DFT results

Calculations on substitutional C on an Al site near the amorphous Al$_2$O$_3$/amorphous InGa$_3$Zn$_2$O$_8$ interface (0.6 Å into the amorphous InGa3Zn2O8 from interface 1, at a site bonded to 5 O, Fermi level at the VBM of amorphous InGa3Zn2O8, against graphite and fcc Al) with hybrid DFT (HSE06) (remark: one site in one model; not converged with the cell's size; a hybrid's energy for a metal is a doubtful reference; not checked against measurements) yield a defect formation energy in charge state +1 of 3.01 eV.
With TASK, we obtain for interstitial H near the interface of ZrO2/SiO2 on Si(001) (0.7 Å into the amorphous SiO2 from interface 1, the upper (001) face of Si against SiO2, bonded to 2 Si at charge +1, bonded to 1 Zr at charge -1) (remark: one site in one model; a metastable level in HSE06; its rebonding leaves an atom further out short of a bond; its depth differs with its charge; the same calculation in HSE06 missed its lab check) a defect level (+1/0) above E$_V$ of silicon of 0.82 eV.
Calculations on the reaction TaCp2(NH)* → TaCp2* + NH* on N-terminated ε-TaN(10-11) with harmonic transition-state theory on r2SCAN+rVV10//rev-vdW-DF2 (remark: the same calculation in rev-vdW-DF2 missed its lab check on barriers) yield a log10 of the forward rate coefficient in s⁻¹ at 200 °C of 2.7, a log10 of the forward rate coefficient in s⁻¹ at 300 °C of 4.6, a log10 of the forward rate coefficient in s⁻¹ at 400 °C of 5.9 and a log10 of the reverse reaction rate per site in s⁻¹ at unit coverages and 300 °C of 0.5.
With DFT (r2SCAN), we obtain for the B$_{Ga}$–Mn$_{Ga}$ center in wurtzite GaN (charge -1, C1 symmetry, local vibrational mode: the 5th highest of 7, in a phonon gap) (remark: its lab check passed, but had no case like this) a harmonic vibrational wavenumber of 466 cm-1 and a harmonic LVM frequency for ¹⁰B instead of ¹¹B at the defect B site of 471 cm-1.
With r2SCAN+rVV10, we obtain for the band of the scissor of CH2 bonded to C and N (2 modes per cell) at the reacting site after the step O-H* + SiMe3(NC4H8) → O-SiMe2(NC4H8)* + CH4 on amorphous SiO$_2$ surface carrying 4.1 × 10¹⁴ OH/cm² (1.5 nm² cell) (remark: such values missed their lab check in r2SCAN+rVV10; one small patch, and a learned potential made the glass; the product may have lower forms) an intensity-weighted average harmonic wavenumber of 1500 cm-1.
Calculations on an N vacancy with added 2 H near the interface of Al2O3 on GaN(0001) (0.9 Å into the GaN from interface 2, the N face, (000-1), of GaN against Al2O3) with HISS (remark: one site in one model; the same calculation in HSE06 missed its lab check) yield a (+3/+1) charge transition level above the VBM of GaN of 2.77 eV and a (+1/-1) charge transition level above the VBM of GaN of 3.82 eV.
With r2SCAN+rVV10, we obtain for polar o-HfO$_2$ co-doped on the cation sublattice with Si (3.12%) and Ti (3.12%) (stress-free, one quasi-random Hf30SiTiO64 cell, uniform polarization reversal with the polar and spacer layers swapping roles) a transition-state cell volume normalised by the number of cation sites of 34.63 Å3 and a calculated bandgap energy (at the transition state) of 3.77 eV.
With DFT (r2SCAN), we obtain for an O atom (bonded to 1 In, 1 Ga and 1 Zn; to 1 In, 2 Ga and 1 Zn without the defect; 2.37 Å from the defect) at an O vacancy (charge 0; the missing O was bonded to 1 In and 2 Ga; nearest metals Ga at 1.1 Å, Ga at 1.7 Å, In at 2.6 Å, In at 3.0 Å and Zn at 3.3 Å) in amorphous indium gallium zinc oxide with an atomic ratio of In:Ga:Zn = 2:1:1 (remark: not checked against measurements; a learned potential made the glass; with the core hole its sign may differ) an initial-state O 1s binding energy relative to the average for oxygen in the defect-free film of 0.06 eV and a change in the atom's initial-state O 1s binding energy on introducing the defect of -0.09 eV.
Calculations on (Sc, V) co-doped monoclinic HfO$_2$ (P21/c) with 3.12% Sc and 3.12% V on the cation sites (stress-free, one quasi-random Hf30ScVO64 cell) with HSE06 on r2SCAN+rVV10 geometries (remark: not checked against measurements) yield an energy referenced to the polar Pca21 structure of -62.4 meV per formula unit.
With DD-PBE0 on HSE06 geometries, we obtain for the C$_{O}$–Y$_{Zr}$ center in monoclinic ZrO$_2$ (charge 0, spin 1/2, on the O site with 3 Zr at a mean 2.09 Å, about C1 symmetry, nucleus: Zr with 6 O at 2.09 to 2.31 Å and 1 C at 2.25 Å, 2.25 Å from the atom with the most spin) (remark: the isotropic part lacks core polarization) a b(⁹¹Zr) (axial hf coupling, A∥ = a + 2b) of -1.35 MHz.
Calculations on an In atom (neighbours O at 2.09, 2.17, 2.18, 2.19 and 2.25 Å; nearest metal Ga at 3.06 Å; 3.38 Å from the defect) at interstitial H (charge +1; as a hydroxyl; nearest metals Ga at 2.4 Å, Ga at 2.5 Å, In at 2.6 Å, Ga at 2.7 Å and In at 3.0 Å) in amorphous indium gallium zinc oxide with an atomic ratio of In:Ga:Zn = 1:2:1 with DFT (r2SCAN) (remark: such values missed their lab check, which had only other elements; a learned potential made the glass; the sign means little, as η is near 1) yield a C_Q (e²qQ/h) of ¹¹⁵In of -236 MHz and an EFG tensor asymmetry of 0.98.
With r2SCAN+rVV10, we obtain for (Mg, Mo) co-doped monoclinic HfO$_2$ (P21/c) with 6.25% Mg and 6.25% Mo on the cation sites (stress-free, one quasi-random Hf28Mg2Mo2O64 cell) a mean BEC of Mg of 2.37 e, a mean BEC of Hf of 5.18 e, a mean BEC of Mo of 6.46 e and a mean BEC of O of -2.54 e.
With DD-PBE0, we obtain for F on O's site in amorphous In-Ga-Zn oxide (In:Ga:Zn = 1:3:2) (at an O site originally bonded to Ga at 1.84 Å, Ga at 1.85 Å, Zn at 1.99 Å) (remark: a learned potential made the glass; not checked against measurements; one site in one model; one of its charges may have a lower form; the ion has left its site, so it's more like an interstitial near a neutral vacancy; it settled at another place or with other bonds) a (+/−) thermodynamic transition level below the conduction band edge of 0.10 eV.
Calculations on F_ad on free-standing puckered single-layer SnSe with dielectric-dependent range-separated hybrid r2SCAN (remark: such values missed their lab check) yield a (+/−) thermodynamic transition level above the valence band edge of 0.75 eV, a (+/−) thermodynamic transition level below the conduction band edge of 1.44 eV and a (+1/-1) charge transition level relative to the vacuum level of -4.33 eV.
Calculations on a Zn atom (neighbours O at 1.94, 1.96, 2.03 and 2.19 Å; nearest metal Zn at 3.08 Å; 7.52 Å from the defect) at an O vacancy holding one H (charge 0; as H on metal; the missing O was bonded to 2 In and 2 Zn; nearest metals In at 2.0 Å, Zn at 2.1 Å, Zn at 2.3 Å, In at 2.6 Å and Zn at 2.7 Å) in a-InZnO (In:Zn = 1:3) with HSE06 on r2SCAN geometries (remark: a learned potential made the glass; it may ionize in a larger cell; this form is never the stable one in HSE06) yield a s-orbital spin population in the atom's PAW sphere of 0.004 electrons, an atomic p spin population (PAW sphere) of 0.003 electrons and a d contribution to the atomic spin moment inside the PAW sphere of 0.001 electrons.
With HSE06 on r2SCAN+rVV10 geometries, we obtain for an unsupported 6-cation-layer (001) slab cleaved from ferroelectric o-Hf$_{0.5}$Zr$_{0.5}$O$_2$ (Pca21) (polar axis c, Hf and Zr in alternate planes, with 1 × (O replaced by 2 F) on each face per 26 Å² cell, faces named by its polarization as cut) (remark: not checked against measurements; the film left that phase as it relaxed, and what it became depends on the search) a slab excess energy over the bulk crystal and isolated HF and H$_2$O at 0 K, divided by the combined area of both faces of -0.262 J/m^2, an E − E$_{ref}$ (ref.: bulk monoclinic P21/c with isolated HF and H$_2$O at 0 K) of -4.9 meV per cation and a vacuum-level shift on going from the negatively to the positively polarised face of 0.00 eV.
With harmonic transition-state theory on r2SCAN+rVV10//rev-vdW-DF2, we obtain for CH$_3$CH* → CH$_2$CH* + H* on Rh(100) (remark: the same calculation in rev-vdW-DF2 missed its lab check on barriers) a log10 of the forward rate coefficient in s⁻¹ at 200 °C of 8.1, a log10 of the forward rate coefficient in s⁻¹ at 300 °C of 8.9, a log10 of the forward rate coefficient in s⁻¹ at 400 °C of 9.4 and a log10 of the reverse reaction rate per site in s⁻¹ at unit coverages and 300 °C of 5.1.
Calculations on one impact of a neutral 35 eV Ar atom on rearranged form of amorphous Si3N4 with F and NH (incident along the normal, aimed at a point 0.1 Å from the highest Si atom, on a line that passes 0.69 Å from F 0.6 Å above the top and 0.10 Å from Si 0.8 Å below the top, slab at 0 K, depths below the host's highest atom, negative above it) with r2SCAN molecular dynamics (remark: one trajectory, not a mean; a learned potential made the glass) yield a r(projectile–nearest atom) at t = 33.1 fs of 1.98 Å, a r(projectile–nearest atom) at t = 48.8 fs of 2.13 Å, a r(projectile–nearest atom) at t = 84.1 fs of 2.56 Å, a r(projectile–nearest atom) at t = 99.6 fs of 2.51 Å, a r(projectile–nearest atom) at t = 115.3 fs of 2.75 Å and a r(projectile–nearest atom) at t = 145.9 fs of 3.55 Å.
With r2SCAN+rVV10//rev-vdW-DF2, we obtain for the reaction Ti(CH3)2Cp2(g) + 5 Al(CH3)3(g) + 17/2 H2(g) → Al3Ti(s) + 2 AlCp(g) + 17 CH4(g) (remark: this method missed its lab check, putting depositions too far uphill) a ΔE$_{el}$ for the reaction of -9.91 eV, a reaction free energy at 200 °C with each gas at 1 bar of -10.06 eV, a reaction free energy at 300 °C with each gas at 1 bar of -10.35 eV and a reaction free energy at 400 °C with each gas at 1 bar of -10.59 eV.
Calculations on the elementary step H$_2$* → 2H* on Ru(10$\bar{1}$5) with a H precoverage of 14.8 × 10¹⁴ atoms/cm² (1.35 nm² cell) with harmonic transition-state theory on rev-vdW-DF2 (remark: this method missed its lab check on clean surfaces' barriers; the layer has a lower arrangement that the search missed) yield a base-10 logarithm of the reaction probability per incident gas molecule at 300 °C, if not blocked by the layer of -0.1.
Calculations on aqueous F⁻ attack breaking the Si-O bond of Si(CF$_3$)(OH)$_2$-OSiH$_3$ (cluster model of a low-k dielectric film or a silane monolayer) (3 further explicit waters, etchant at 1 mol/L, associative path) with ωB97M-V/C-PCM//B3LYP-D4 (remark: this method missed its lab check) yield an activation free energy at 25 °C (largest rise from the reactants or any earlier minimum) of 72.1 kJ/mol and a per-bond log10 TST rate (rate in s⁻¹) for 1 M etchant at T = 25 °C of 0.2.
With HSE06 on r2SCAN geometries, we obtain for an O atom (bonded to 3 Ga; to 1 In and 3 Ga without the defect; 3.71 Å from the defect) at an O vacancy with one H 4.3 Å away (charge +1; as H on metal; the missing O was bonded to 3 Ga and 1 Zn; the metals nearest to the vacant site are Ga at 2.1 Å, Zn at 2.2 Å, Ga at 2.4 Å, Ga at 2.5 Å and Ga at 3.1 Å) in amorphous InGaZnO4 of low density (5.53 g/cm³) (remark: such values missed their lab check; a learned potential made the glass; the structure isn't a minimum in HSE06) a ¹⁷O quadrupolar coupling constant C_Q of 4.87 MHz.
Calculations on H at an interstitial site in amorphous In-W oxide (In:W = 14:1 at. ratio) (156-atom sample no. 3, Fermi level at the conduction band minimum, against ½H2) with hybrid DFT (HSE06) (remark: a learned potential made the glass; not checked against measurements; the trap may ionise in a larger cell) yield an energy of formation at the most favourable site as a hydroxyl group with two neighbouring trapped electrons (charge -1) of 0.41 eV.
Calculations on a free-standing fluorite (Fm-3m) CeO$_2$(111) slab with 6 cation layers (1×2 cell, bare, doped with 2 Y for Ce and 1 O vacancy per 102 Å² cell, dopants in the outermost cation layer) with one-shot HSE06 on r2SCAN+rVV10 orbitals and geometries (remark: the same calculation in r2SCAN+rVV10 missed its lab check) yield a segregation energy relative to the middle of the film (negative = favorable) of -0.075 eV per Y.